{"compound": "Zr₂HfS₂Te₃Se", "space_group": "Cm", "system": "Cm configuration, 38% heteroatomic pairs", "method": "PET-MAD-S 1.6 (machine-learned potential)", "remark": "doubtful: it includes the strain energy of another functional's geometry", "energy relative to the Cm ordering with 44% unlike pairs [meV per atom]": -4.811}
{"compound": "AgHfGe₂", "space_group": "P4/nmm", "method": "AM05", "E_f [eV/atom]": -0.4}
{"compound": "InAg₃P₂O₈", "space_group": "C2/m", "system": "biaxial ε∥ = -1.5%, (001) plane", "method": "r²SCAN", "remark": "doubtful", "direction-averaged hole mass mh (harmonic mean) [m₀]": 3.593}
{"compound": "SnCd₂Pb₂Se₅", "space_group": "P-1", "system": "at 4 GPa", "method": "HSE12s", "calculated direct gap Eg,dir [eV]": 1.310}